Crystal & System & Functional & Remark & Result \\
\hline
amorphous ternary oxide containing indium and gallium in a mole ratio of 3 to 1 & O atom (bonded to 3 In and 1 Ga; to 2 In and 1 Ga without the defect; 3.21 Å from the defect) at an O vacancy with one H 3.7 Å away (charge -1; as H on metal; the missing O was bonded to 2 In and 1 Ga; the metals nearest to the vacant site are In at 2.0 Å, In at 2.0 Å, In at 3.4 Å, In at 3.4 Å and In at 3.5 Å) & DFT (r2SCAN) & such values missed their lab check; a learned potential made the glass; metals trap two of the electrons, and in HSE06 such forms are almost never as stable as charge +1 & ¹⁷O C_Q -2.56 MHz; EFG asymmetry parameter η 0.85 \\
bilayer of GaSe-type GaInS2 (S-Ga-In-S from the bottom) on SnSe2 in AbC AbbA stacking & sites lettered from the bottom, anions in capitals, strained to a common lattice & rev-vdW-DF2 & not checked against measurements & potential step (top vacuum minus bottom vacuum) -247.3 mV; interlayer shear frequency ω_S in the rigid-layer model 16.3 cm-1; wavenumber of the rigid-layer breathing mode 26.6 cm-1 \\
antipolar orthorhombic (Pbca) Hf0.5Zr0.5O2 doped with 12.5 cat.% Ce & clamped to the polar phase's (001) plane at +2% biaxial strain, in its own lowest orientation, one quasi-random Hf14Zr14Ce4O64 cell & r²SCAN+rVV10 & not checked against measurements & pseudocubic short-axis length 4.990 Å; second-longest pseudocubic lattice parameter 5.195 Å; max(a_pc, b_pc, c_pc) 5.394 Å \\
hydroxylated monoclinic HfO2(001), with 7.6 bridging OH per nm², then modified (added HF: 0.9 per nm²) & recoil ejection of HfF from the surface, kick along the outward normal to the group HfF as a whole, which has 6 Hf-O bonds to the surface and whose Hf lies 1.90 Å below the highest atom, 1.06 nm² cell at 0 K, one trajectory after a recoil of 18.02 eV, the departing fragment being the kicked atoms with any ligands that hung on them, less any that have broken away & r²SCAN molecular dynamics & may be off, as the trajectory didn't conserve energy well & surface-ward force on the departing fragment at 115.82 fs 0.63 eV/Å; surface-ward force on the departing fragment at 140.09 fs 0.75 eV/Å; surface-ward force on the departing fragment at 163.88 fs 0.95 eV/Å; surface-ward force on the departing fragment at 188.2 fs 0.93 eV/Å; surface-ward force on the departing fragment at 215.06 fs -0.02 eV/Å; surface-ward force on the departing fragment at 243.98 fs 1.54 eV/Å \\
Tl-doped Si3Ge (P-4m2, 1.04% of Si sites substituted, 3.8×10²⁰ cm⁻³) & ordered alloy, periodic array of neutral dopants, site beside 2 Si and 2 Ge, at the undoped r2SCAN lattice, site symmetry mm2, no spin-orbit coupling & TASK on r²SCAN geometries & the same calculation in HSE06 missed its lab check; another form is close in energy, and other methods may prefer it; the mass is rough, as the band is strongly mixed & hole optical effective mass 0.334 m₀; unscreened plasma energy ħω_p 1.25 eV \\
h-BN & N antisite on the B site, at the measured lattice, charge +1, spin 1/2, about D3h symmetry, nucleus: B with 3 N at 1.44 to 1.46 Å, 5.0 Å from the atom with the most spin, mean of 6 alike & PBEsol on HSE06 geometries & - & isotropic hyperfine parameter a for ¹¹B -0.37 MHz; A_dip(¹¹B) (A∥ = A_iso + 2A_dip) 0.17 MHz; boron-11 quadrupole coupling constant (QCC) 3.41 MHz; net spin within the atom's Voronoi cell 0.000 electrons \\
TaCl5* → TaCl4* + Cl* step on Si-terminated TaSi2(10-12) at a N(CH3)2 precoverage of 3.9 nm⁻² & 1.53 nm² cell & rev-vdW-DF2 & this method missed its lab check on clean surfaces' barriers; the layer rearranges into a higher form than its reference, and a lower one may exist; the barrier may be far too high, as the top wasn't joined to the reactant; no saddle, as the path falls straight to the products & barrier along the proposed path, relative to the adsorbed reactant 1.26 eV; E_max(proposed path) − E(gas-phase reactant) 0.60 eV \\
one Ne atom on free-standing graphene with a four-atom hole (one C and its three neighbours) & - & RPBE-D3(0) on r²SCAN+rVV10 geometries & r2SCAN+rVV10 missed its lab check on the few such cases measured & ΔE_ads in the physisorption well (negative when bound) -0.026 eV \\